{"compound": "W4S5Se3", "space_group": "#156", "system": "-1.5% biaxial strain in the (0001) plane, other dimensions held", "method": "PET-MAD-S 1.6+D3(BJ) (machine-learned potential)", "energy relative to the unstrained structure [meV atom⁻¹]": 7.897, "average of the two in-plane principal stresses (tension taken as positive) [GPa]": -4.541}
{"compound": "Cd2BaP2", "space_group": "#164", "system": "-1.6% biaxial strain in the (0001) plane", "method": "CHGNet 0.3.0 (machine-learned potential)", "energy relative to the unstrained structure [meV atom⁻¹]": 2.183, "average of the two in-plane principal stresses (tension taken as positive) [GPa]": -0.932}
{"compound": "h-BN", "system": "+0.75% biaxial strain in the (0001) plane", "method": "rev-vdW-DF2", "energy relative to the unstrained structure [meV atom⁻¹]": 3.190, "average of the two in-plane principal stresses (tension taken as positive) [GPa]": 7.814}
{"compound": "rock-salt SnSb", "space_group": "Fm-3m", "system": "-2% uniaxial strain along [111]", "method": "MACE-MPA-0 (machine-learned potential)", "energy relative to the unstrained structure [meV atom⁻¹]": 1.154, "uniaxial stress (+ tensile, − compressive) [GPa]": -0.611}
{"compound": "Cd2PtZn", "space_group": "P4/mmm", "system": "-2.4% biaxial strain in the (001) plane", "method": "PBEsol", "remark": "doubtful", "energy relative to the unstrained structure [meV atom⁻¹]": 7.794}
{"compound": "TiHfO4", "space_group": "#7", "system": "-0.5% uniaxial strain along [100]", "method": "PBE", "energy relative to the unstrained structure [meV atom⁻¹]": 0.257, "uniaxial stress (+ tensile, − compressive) [GPa]": -1.285}
{"compound": "Ni3Co3FeGe", "space_group": "#99", "system": "-3.6% uniaxial strain along [100]", "method": "PET-OMat-S (machine-learned potential)", "energy relative to the unstrained structure [meV atom⁻¹]": 5.374, "uniaxial stress (+ tensile, − compressive) [GPa]": -3.984}
{"compound": "In3GaP4", "space_group": "Amm2", "system": "+1.5% biaxial strain in the (001) plane, other dimensions held", "method": "PET-MAD-S 1.6 (machine-learned potential)", "energy relative to the unstrained structure [meV atom⁻¹]": 4.895, "average of the two in-plane principal stresses (tension taken as positive) [GPa]": 2.086}
{"compound": "Au2Ti", "space_group": "#139", "system": "+0.8% biaxial strain in the (001) plane", "method": "MACE-MPA-0 (machine-learned potential)", "energy relative to the unstrained structure [meV atom⁻¹]": 1.905, "average of the two in-plane principal stresses (tension taken as positive) [GPa]": 2.178}
{"compound": "zinc-blende ZnS", "space_group": "F-43m", "system": "+1% uniaxial strain along [111]", "method": "PBEsol", "energy relative to the unstrained structure [meV atom⁻¹]": 0.634, "uniaxial stress (+ tensile, − compressive) [GPa]": 1.213}
{"compound": "TiCr3Al2C2", "space_group": "P3m1", "system": "+3% uniaxial strain along [11-20], other dimensions held", "method": "MACE-MPA-0 (machine-learned potential)", "energy relative to the unstrained structure [meV atom⁻¹]": 9.638, "uniaxial stress (+ tensile, − compressive) [GPa]": 8.521}
{"compound": "Ga3AlP2As2", "space_group": "Pm", "system": "-1.6% biaxial strain in the (001) plane", "method": "GFN1-xTB (tight binding)", "energy relative to the unstrained structure [meV atom⁻¹]": 4.281, "average of the two in-plane principal stresses (tension taken as positive) [GPa]": -2.008}
{"compound": "Zn4CdS4Te", "space_group": "#160", "system": "+2% biaxial strain in the (0001) plane", "method": "PBE", "energy relative to the unstrained structure [meV atom⁻¹]": 5.741, "average of the two in-plane principal stresses (tension taken as positive) [GPa]": 2.107}
{"compound": "Zn2SSe", "space_group": "#8", "system": "+1% biaxial strain in the (100) plane, other dimensions held", "method": "MACE-MPA-0 (machine-learned potential)", "energy relative to the unstrained structure [meV atom⁻¹]": 2.047, "average of the two in-plane principal stresses (tension taken as positive) [GPa]": 1.457}
{"compound": "NiAs-type MoN", "system": "+3% uniaxial strain along [11-20]", "method": "MACE-MPA-0 (machine-learned potential)", "energy relative to the unstrained structure [meV atom⁻¹]": 12.91, "uniaxial stress (+ tensile, − compressive) [GPa]": 13.20}
{"compound": "SnGe3Si2N8", "space_group": "#6", "system": "+2% biaxial strain in the (001) plane", "method": "PBEsol", "energy relative to the unstrained structure [meV atom⁻¹]": 9.182, "average of the two in-plane principal stresses (tension taken as positive) [GPa]": 6.050}